DFT results

Formula & Symmetry & System & Functional & Remark & Axial ⁹¹Zr hyperfine coupling b (A∥ = a + 2b) [MHz] \\
\hline
HfZrO4 & Pc & defect pair of tantalum replacing hafnium and aluminum replacing zirconium, polar orthorhombic phase, Hf and Zr in alternate (001) planes, charge -1, spin 1/2, about C1 symmetry, nucleus: Zr with 7 O at 2.05 to 2.31 Å, 3.43 Å from the atom with the most spin & r2SCAN on HSE06 geometries & hardly checked against measurements for such a metal; the isotropic part lacks core polarization; in a test radical the isotropic part was over 25% off the all-electron value & 0.30 \\
monoclinic ZrO2 & - & defect pair of gallium replacing zirconium and fluorine replacing oxygen, charge -1, spin 1/2, on the O site with 3 Zr at a mean 2.09 Å, about C1 symmetry, nucleus: Zr with 7 O at 2.03 to 2.30 Å, 3.44 Å from the atom with the most spin & HSE & this charge is never the stable one; the isotropic part lacks core polarization & 0.48 \\
ZrSiO4 & I41/amd & fluorine replacing oxygen, charge 0, spin 1/2, about Cs symmetry, nucleus: Zr with 8 O at 2.12 to 2.31 Å, 3.63 Å from the atom with the most spin & r2SCAN on HSE06 geometries & hardly checked against measurements for such a metal; this charge is never the stable one; the orbital term is left out, and may be large; the isotropic part lacks core polarization; in a test radical the isotropic part was over 25% off the all-electron value & -0.62 \\